According to PET-MAD-S 1.6 (machine-learned potential), SrAg$_{6}$F$_{8}$ (space group R-3) (-1.5% uniaxial strain along [1-100]) has a volume of 15.6 Å³ per atom.
At the HSE06 level, SrPt$_{3}$Sn$_{2}$ (space group P6/mmm) shows a density of states within about 0.2 eV of the Fermi level of 0.479 states/eV per atom.
According to r2SCAN+D3(BJ), NaLiCdSiS2Se2 (space group P1) has a calculated smallest direct gap of 2.693 eV.
At the LDA level, YNi2Zn (space group P63/mmc) shows a density of states within about 0.2 eV of the Fermi level of 0.550 states/eV per atom.
At the PBEsol level, Pb$_{3}$GeO$_{6}$ (space group R-3) shows an elastic constant C13 of 75.83 GPa, an elastic constant C33 of 219.2 GPa, an elastic constant C44 of 51.40 GPa, a Poisson's ratio (Hill average) of 0.316, a longitudinal speed of sound in a polycrystal of 4.364 km/s and a transverse speed of sound in a polycrystal of 2.263 km/s.
According to PBEsol, the yttrium scandium bismuth oxide YScBi2O8 (space group P2, no. 3) has a shear modulus (Hill average) of 39.79 GPa, a Young's modulus (Hill average) of 101.9 GPa, a highest zone-centre vibration of the computed cell of 637.7 cm⁻¹, an energy of mixing from YBiO4 and ScBiO4 in the P2/c structure of 26.76 meV/atom, a Poisson's ratio (Hill average) of 0.280 and a longitudinal speed of sound in a polycrystal of 4.250 km/s.
According to B3LYP+SOC, MgCd$_{4}$Se$_{5}$ (space group R3m) has a calculated smallest direct gap of 1.696 eV.
At the PET-OMat-S (machine-learned potential) level, NiAgIn$_{4}$ (space group P4/mmm) shows a lowest optical phonon at the zone centre (negative if imaginary) of 69.19 cm⁻¹.
According to PBEsol, V$_{4}$FeNi (space group P4/mmm) has an elastic constant C13 of 164.7 GPa, an elastic constant C33 of 304.1 GPa, an elastic constant C44 of 73.88 GPa, a largest spin moment on one atom of 0.671 μB, a Poisson's ratio (Hill average) of 0.388 and a longitudinal speed of sound in a polycrystal of 6.221 km/s.
At the PBEsol level, Sr2Lu2Cu2SeS5 (space group Cm) (remark: doubtful) shows a static dielectric constant of 15.4.
At the PBEsol level, SrLaZr$_{2}$O$_{6}$ (space group I-42m) (on the lattice of SrLaTi2O6) shows a density of states within about 0.2 eV of the Fermi level of 0.284 states/eV per atom.
At the r2SCAN level, MgY2O4 (space group Cmce) (remark: doubtful) shows a hole mass (harmonic mean over directions) of 1.764 m_e.
According to MS1, Mg2HfZrN4 (space group P2/m) (+1.2% biaxial strain in the (010) plane) has a volume of 11.5 Å³ per atom.
According to r2SCAN, LaInAl$_{2}$N$_{4}$ (space group I-4) has an elastic constant C33 of 125.8 GPa, an elastic constant C44 of 91.09 GPa, a Poisson's ratio (Hill average) of 0.344, a longitudinal speed of sound in a polycrystal of 6.077 km/s, a transverse speed of sound in a polycrystal of 2.964 km/s and an elastic Debye temperature of 413.5 K.
According to rVV10, Ca$_{3}$BiBrCl$_{2}$ (space group P4/mmm) has a volume of 31.7 Å³ per atom.
At the PBEsol level, K2CuCl (space group Cmcm) (on the lattice of K2CuBr) (remark: doubtful: a control may not isolate what it is meant to, or may not be quite as described) shows a lowest optical phonon at the zone centre (negative if imaginary) of 29.14 cm⁻¹.
According to r2SCAN+D3(BJ)-ATM, Zr2TiN (space group P63/mmc) has a formation energy of -0.95 eV per atom.
At the HISS+SOC level, Ga$_{5}$As$_{3}$Sb$_{2}$ (space group Imm2) shows a calculated band gap of 0.90 eV. Experimentally, GaAs0.6Sb0.4 (alloy, F-43m) has a band gap of 0.95 eV (298 K, E0 transition; flash-evaporated films and bulk samples, optical measurement).
According to PET-MAD-S 1.6 (machine-learned potential), W$_{2}$Ru$_{6}$AlGa$_{3}$ (space group I4mm) has a volume of 13.9 Å³ per atom.
According to HSE12, PbTiO3 (space group Pm-3m) (on the lattice of PbWO3) has a calculated band gap of 3.16 eV.
At the SevenNet-l3i5 (machine-learned potential) level, LaYH4 (space group P4/mmm) (1 + 1 superlattice) shows a bulk modulus of 72 GPa.
According to PET-OMAD-S+D3(BJ) (machine-learned potential), ZrTeS4 (space group C2/m) has a bulk modulus of 42 GPa.
According to PET-OMat-S (machine-learned potential), LiTlTiF6 (space group P312) has an elastic constant C44 of 10.60 GPa, a Poisson's ratio (Hill average) of 0.321, a longitudinal speed of sound in a polycrystal of 3.138 km/s, a transverse speed of sound in a polycrystal of 1.611 km/s and an elastic Debye temperature of 210.6 K.
According to HSE06, Bi$_{2}$O$_{2}$Te (space group I4/mmm) (-1.6% biaxial strain in the (110) plane) has a lowest optical phonon at the zone centre (negative if imaginary) of 32.14 cm⁻¹.